Simulation summary

With OFR2, we obtain for intermetallic V6AlSn (Pm-3, #200) a density of states within about 0.2 eV of the Fermi level of 1.770 states/eV per atom.